Simulation summary

SnZrPb2O6 (Amm2) ((001) in-plane biaxial strain of +2%, no out-of-plane cell relaxation) was studied in MACE-MPA-0 (machine-learned potential), where its strain energy equals 10.09 meV/atom and its average in-plane stress (σ_xx + σ_yy)/2 (tensile > 0) equals 5.173 GPa.
BiIn7Au4 (Amm2) (biaxially strained by +0.8% in the (100) plane) was studied in DFT-PBE (remark: doubtful), where its strain energy equals 0.721 meV/atom.
PbSc2B2O7 (R32) (+2% uniaxial strain along [0001], other dimensions held) was studied in DFT-PBE, where its strain energy equals 1.962 meV/atom and its σ (uniaxial, tension positive) equals 2.003 GPa.
ordered Zr0.5Ti0.5O2 (P2/c) ((010) in-plane biaxial strain of +2%, no out-of-plane cell relaxation) was studied in MACE-MPA-0 (machine-learned potential), where its strain energy equals 11.32 meV/atom and its average in-plane stress (σ_xx + σ_yy)/2 (tensile > 0) equals 6.512 GPa.
Within GFN1-xTB (tight binding), ordered Sn0.1Si0.9 (I-4m2) (-1% strain applied along the [001] axis) is found to have a strain energy of 0.578 meV/atom and a σ (uniaxial, tension positive) of -0.806 GPa.
Within PET-OMat-S+D3(BJ) (machine-learned potential), Ta2O5 (Cmmm) (+1% biaxial strain in the (100) plane) is found to have a strain energy of 4.079 meV/atom and an average in-plane stress (σ_xx + σ_yy)/2 (tensile > 0) of 4.601 GPa.
ordered InTe0.125S0.375Se0.5 (P3m1) (under uniaxial strain of +2% in the [1-100] direction, other dimensions fixed) was studied in PBE+D3(BJ), where its strain energy equals 2.183 meV/atom and its σ (uniaxial, tension positive) equals 1.227 GPa.
ilmenite-type zinc metatitanate (R-3) (+1.6% strain applied along the [11-20] axis) was studied in rigid-ion Morse (force field), where its strain energy equals 2.028 meV/atom and its σ (uniaxial, tension positive) equals 3.907 GPa.
Within PBE+D3(BJ), β-cristobalite silica (Fd-3m) (+3.6% strain applied along the [001] axis) is found to have a strain energy of 5.722 meV/atom and a σ (uniaxial, tension positive) of 3.120 GPa.
KNaTa2O6 (P4/mmm) (+2.4% biaxial strain in the (110) plane, other dimensions held) was studied in DFT-PBE, where its strain energy equals 19.05 meV/atom and its average in-plane stress (σ_xx + σ_yy)/2 (tensile > 0) equals 9.710 GPa.
ordered Sn0.375Si0.125Ge0.5 (P3m1) (biaxially strained by +0.5% in the (0001) plane) was studied in PET-MAD-S 1.6 (machine-learned potential), where its strain energy equals 0.485 meV/atom and its average in-plane stress (σ_xx + σ_yy)/2 (tensile > 0) equals 0.569 GPa.
Within PET-OMat-S (machine-learned potential), GaIn2Sb3 (Pm) (+1.5% strain applied along the [001] axis) is found to have a strain energy of 1.534 meV/atom and a σ (uniaxial, tension positive) of 0.967 GPa.
Within PET-OMAD-S (machine-learned potential), Cd5Pd5Sr2 (P-6m2) (biaxially strained by +1.2% in the (0001) plane) is found to have a strain energy of 2.227 meV/atom and an average in-plane stress (σ_xx + σ_yy)/2 (tensile > 0) of 1.399 GPa.
ordered Ga0.75Al0.25N (P-43m) (-0.5% strain applied along the [111] axis) was studied in GFN1-xTB (tight binding), where its strain energy equals 0.166 meV/atom and its σ (uniaxial, tension positive) equals -0.838 GPa.
Within PET-OMat-S (machine-learned potential), Al2TiLa3O9 (P4/mmm) (+2% strain applied along the [110] axis) is found to have a strain energy of 3.791 meV/atom and a σ (uniaxial, tension positive) of 5.219 GPa.
Within PET-OMAD-S (machine-learned potential), ordered Sc0.25Ga0.25Al0.5N (Pm) ([001]–[010] shear strain: +3.6%) is found to have a strain energy of 3.290 meV/atom and a shearing stress (τ) of 2.518 GPa.
GaBBi2 (P3m1) (biaxially strained by +0.8% in the (0001) plane) was studied in DFT-PBE (remark: doubtful), where its strain energy equals 0.890 meV/atom.
ordered Sn0.5Si0.5O2 (C2) (biaxially strained by -2% in the (001) plane) was studied in DFT-PBE, where its strain energy equals 2.857 meV/atom and its average in-plane stress (σ_xx + σ_yy)/2 (tensile > 0) equals -0.959 GPa.
Pb6S3SeTe2 (C2/m) (+1.6% uniaxial strain along [100], other dimensions held) was studied in PET-OMAD-S (machine-learned potential), where its strain energy equals 1.450 meV/atom and its σ (uniaxial, tension positive) equals 1.010 GPa.
perovskite MgCNi3 ((001) in-plane biaxial strain of -2.4%, no out-of-plane cell relaxation) was studied in SevenNet-0 (machine-learned potential), where its strain energy equals 14.85 meV/atom and its average in-plane stress (σ_xx + σ_yy)/2 (tensile > 0) equals -9.719 GPa.
Within EAM (force field), CoNiAl2 (P21) (-3% uniaxial strain along [100]) is found to have a strain energy of 6.389 meV/atom and a σ (uniaxial, tension positive) of -7.262 GPa.
SnGe2Se2Te (P3m1) (under uniaxial strain of +1.5% in the [11-20] direction, other dimensions fixed) was studied in DFT-PBE, where its strain energy equals 1.372 meV/atom and its σ (uniaxial, tension positive) equals 1.185 GPa.
Cd2STe (P3m1) (-1% uniaxial strain along [11-20]) was studied in Stillinger-Weber (force field), where its strain energy equals 0.597 meV/atom and its σ (uniaxial, tension positive) equals -0.656 GPa.
Within PET-MAD-S 1.6 (machine-learned potential), NaAuBr3 (C2/m) (+3.38% shear strain between [001] and [010]) is found to have a strain energy of 0.611 meV/atom and a shearing stress (τ) of 0.178 GPa.
Within PET-OMat-S (machine-learned potential), elpasolite (dipotassium sodium hexafluoroaluminate) ((110) in-plane biaxial strain of +3%, no out-of-plane cell relaxation) is found to have a strain energy of 7.600 meV/atom and an average in-plane stress (σ_xx + σ_yy)/2 (tensile > 0) of 2.645 GPa.
ordered Mg0.375Cd0.125Zn0.5O (Pm) (biaxially strained by +1.5% in the (001) plane) was studied in DFT-PBE, where its strain energy equals 3.066 meV/atom and its average in-plane stress (σ_xx + σ_yy)/2 (tensile > 0) equals 2.568 GPa.
VTi3C2N2 (Cm) ((001) in-plane biaxial strain of -3.6%, no out-of-plane cell relaxation) was studied in PET-MAD-S 1.6 (machine-learned potential), where its strain energy equals 56.27 meV/atom and its average in-plane stress (σ_xx + σ_yy)/2 (tensile > 0) equals -28.18 GPa.
Within PBE+D3(BJ), MgZn3S3Te (P3m1) (+3% uniaxial strain along [11-20], other dimensions held) is found to have a strain energy of 5.588 meV/atom and a σ (uniaxial, tension positive) of 2.637 GPa.
ZrTi3O8 (P2/m) (-3% biaxial strain in the (010) plane) was studied in DFT-PBEsol, where its strain energy equals 23.32 meV/atom and its average in-plane stress (σ_xx + σ_yy)/2 (tensile > 0) equals -11.77 GPa.
Ta3Zr2HfN6 (Pmm2) (biaxially strained by +0.5% in the (010) plane) was studied in PET-MAD-S 1.6 (machine-learned potential), where its strain energy equals 1.008 meV/atom and its average in-plane stress (σ_xx + σ_yy)/2 (tensile > 0) equals 2.755 GPa.
Within DFT-PBE, ordered Ta1.5Nb0.5VN3 (P321) (biaxially strained by -0.8% in the (0001) plane) is found to have a strain energy of 2.877 meV/atom and an average in-plane stress (σ_xx + σ_yy)/2 (tensile > 0) of -5.338 GPa.
Within PET-MAD-S 1.6 (machine-learned potential), a sheet of Mo2SeS3 (+1.2% uniaxial strain along a shortest lattice vector) is found to have a strain energy of 1.534 meV/atom and an in-plane uniaxial stress (+ tensile, − compressive) of 1.352 N/m.